| Formula | Symmetry | Case | Method | Calculated E_gap [eV] |
|---|---|---|---|---|
| PTaF8 | Cmmm | at 1.5 GPa | PBE0@PBE | 4.6 |